Calculations on GeLaN2O2Y (space group P3m1) with MS-B86bl yield a mean electron effective mass of 0.61 m_e.